{"formula": "Mg4YPt5", "sg": "P4/mmm", "case": "neutral Pt-on-Mg antisite (10-fold site), 40-atom cell", "xc": "r²SCAN", "average outward movement of the atoms coordinating the defect site [Å]": -0.010, "greatest distance moved by any host atom [Å]": 0.232}